First-principles data

[DFT-r2SCAN] alpha-Al2O3 (R-3c), interstitial Ir, net spin 0 μB at charge +3 and 1 μB at charge +2, in a metastable form at charge +2 (remark: the same atoms are lower as another defect): mass-weighted displacement ΔQ between the charge states (+3/+2) = 2.06 amu^½ Å, largest displacement of an atom between the charge states (+3/+2) = 0.24 Å
[DD-r2SCAN] α-quartz SiO2 (P3_221), vacant O site paired with P at the Si position, M_tot = 0 μ_B at q = +3, M_tot = 1 μ_B at q = +2, metastable state at q = +3 (remark: the pair isn't bound at some charges; an unsure charge correction): mass-weighted displacement ΔQ between the charge states (+3/+2) = 4.57 amu^½ Å, largest displacement of an atom between the charge states (+3/+2) = 0.59 Å
[DFT-HSE06] β-Si3N4, Fe at the Si position, net spin moment: 4 μB for charge 0, 5 μB for charge -1 (remark: the spin is unsure; may be a broken-symmetry spin state): mass-weighted displacement ΔQ between the charge states (0/-1) = 0.95 amu^½ Å, largest displacement of an atom between the charge states (0/-1) = 0.09 Å
[HISS] 4H-SiC, Ta at the Si position, Si_k site, net magnetic moment 1 μB when the charge is 0 and 2 μB when it is -1: mass-weighted displacement ΔQ between the charge states (0/-1) = 2.00 amu^½ Å, largest displacement of an atom between the charge states (0/-1) = 0.14 Å
[DFT-HSE06] monoclinic HfO2, Rh at an interstitial site, net spin moment: 0 μB for charge +3, 1 μB for charge +2: mass-weighted displacement ΔQ between the charge states (+3/+2) = 4.15 amu^½ Å, largest displacement of an atom between the charge states (+3/+2) = 0.49 Å
[DFT-HSE06] Si vacancy near the interface of SiO2 on Si(001) under 1.5% biaxial tension, Si side of interface 1, 2.1 Å in, site bound to 4 Si (remark: one site in one model; a metastable level; the defect moves or rebonds away from this site; includes a wider rearrangement of the stack; this method missed its lab check; includes rebonding): mass-weighted displacement ΔQ between the charge states (+1/0) = 8.5 amu^½ Å
[HISS] β-Ga2O3 (C2/m), vacant Ga site, Ga site type: 4 × O at mean 1.84 Å, spin polarization 3 μB at q = +2 and 2 μB at q = +1 (remark: the same atoms are lower as another defect; the spin is unsure): mass-weighted displacement ΔQ between the charge states (+2/+1) = 3.07 amu^½ Å, largest displacement of an atom between the charge states (+2/+1) = 0.27 Å
[DFT-HSE06] monoclinic ZrO2, Hg at the Zr position, M_tot = 0 μ_B at q = 0, M_tot = 1 μ_B at q = -1, metastable state at q = 0 (remark: one charge is never the lowest (negative U)): mass-weighted displacement ΔQ between the charge states (0/-1) = 2.99 amu^½ Å, largest displacement of an atom between the charge states (0/-1) = 0.23 Å
[HISS] wurtzite GaN (P6_3mc), Ir at an interstitial site, net spin moment: 1 μB for charge +2, 0 μB for charge +1 (remark: one charge is never the lowest (negative U)): mass-weighted displacement ΔQ between the charge states (+2/+1) = 1.57 amu^½ Å, largest displacement of an atom between the charge states (+2/+1) = 0.12 Å
[DD-r2SCAN] A-La2O3, Y at the La position, net spin moment: 1 μB for charge +1, 0 μB for charge 0: mass-weighted displacement ΔQ between the charge states (+1/0) = 3.74 amu^½ Å, largest displacement of an atom between the charge states (+1/0) = 0.17 Å
[HISS] indium gallium zinc oxide (InGaZnO4) (P2/m), N at an interstitial site, ordered cation arrangement, net magnetization 1 μB (q = +2), 2 μB (q = +1), local-minimum rather than ground-state structure for q = +2 (remark: one charge is never the lowest (negative U)): mass-weighted displacement ΔQ between the charge states (+2/+1) = 5.33 amu^½ Å, largest displacement of an atom between the charge states (+2/+1) = 0.37 Å
[DFT-r2SCAN] diamond cubic Si (Fd-3m), single vacancy paired with a single vacancy, net spin moment: 1 μB for charge -1, 0 μB for charge -2 (remark: the spin is unsure; may be a broken-symmetry spin state): mass-weighted displacement ΔQ between the charge states (-1/-2) = 2.59 amu^½ Å, largest displacement of an atom between the charge states (-1/-2) = 0.21 Å
[DFT-HSE06] oxygen vacancy near the Al2O3/Si(001) interface, in amorphous Al2O3, 5.4 Å from interface 1 (Al2O3 on the top Si(001) surface), site bonded to 4 Al (remark: one site in one model; a metastable level; this method missed its lab check; includes rebonding): mass-weighted displacement ΔQ between the charge states (+1/0) = 10.5 amu^½ Å
[DFT-HSE06] cubic AlAs, Co at the Al position, net spin moment: 2 μB for charge 0, 3 μB for charge -1: mass-weighted displacement ΔQ between the charge states (0/-1) = 1.46 amu^½ Å, largest displacement of an atom between the charge states (0/-1) = 0.07 Å
[HISS] bixbyite In2O3, interstitial O, net spin moment: 1 μB for charge +1, 0 μB for charge 0: mass-weighted displacement ΔQ between the charge states (+1/0) = 3.03 amu^½ Å, largest displacement of an atom between the charge states (+1/0) = 0.31 Å
[DFT-r2SCAN] wurtzite AlN (P63mc), B on Al's site, net spin 1 μB at charge +1 and 0 μB at charge 0: mass-weighted displacement ΔQ between the charge states (+1/0) = 2.99 amu^½ Å, largest displacement of an atom between the charge states (+1/0) = 0.50 Å